1. ZnEt2 adsorbed on hydroxylated bixbyite In2O3(111), with 3.4 bridging OH per nm², adsorbed as the whole molecule, 0.56 per square nanometre: HSE06-D3//r2SCAN+rVV10 (remark: not checked against measurements; at best metastable, as a reacted form is lower in r2SCAN+rVV10; a bond of the surface opens) adsorption energy (negative if bound) -1.22 eV
2. atomic Cl adsorbed on hydroxylated monoclinic HfO2(-111), with 2.3 terminal OH and 2.3 bridging OH per nm², surface concentration 0.76E14 cm-2: rev-vdW-DF2//r2SCAN+rVV10 (remark: not checked against measurements) adsorption energy (negative if bound) -1.30 eV, adsorption energy relative to ½ Cl2 0.11 eV
3. Al(CH3)3 adsorbed on the Al-terminated (100) face of RuAl after preadsorption of 2.8 CH3 species per nm², 1.07 nm² surface supercell: rev-vdW-DF2 (remark: this method missed its lab check on clean surfaces) adsorption energy E_ads (negative = bound) -1.60 eV, adsorption energy penalty vs. the clean surface (positive = weaker binding) -0.11 eV
4. hexafluorobutadiene adsorbed on fluorinated monoclinic ZrO2(-111), with 18.0 F per nm², coverage 0.75 per nm², intact: r2SCAN+rVV10 (remark: not checked against measurements; the surface is metastable, as it has a lower form) adsorption energy (negative if bound) -0.66 eV
5. WOF4 on hydroxylated α-Al2O3(0001) with 15.3 bridging OH per nm², adsorbed as the whole molecule, 0.73 per square nanometre: HSE06-D3//r2SCAN+rVV10 (remark: not checked against measurements) adsorption energy (negative if bound) -1.48 eV
6. CHCOH adsorbed on Rh(111): optB88-vdW//rev-vdW-DF2 (remark: the same calculation in rev-vdW-DF2 missed its lab check) adsorption energy E_ads (negative = bound) -3.37 eV, formation energy (gas-phase references: CH4, H2O, H2) 2.06 eV
7. SiH2 adsorbed on Si(100)-(2×1), with one OH and one H on each dimer, and every OH on the same side of the row, coverage 0.85 per nm², intact: r2SCAN+rVV10 (remark: not checked against measurements; at best metastable, as a reacted form is lower in r2SCAN+rVV10) adsorption energy (negative if bound) -1.57 eV
8. BHF2 on Ru(0001): RPBE//rev-vdW-DF2 (remark: the same calculation in rev-vdW-DF2 missed its lab check) adsorption energy E_ads (negative = bound) -0.38 eV, formation energy (gas-phase references: HF, BH3, H2) -3.10 eV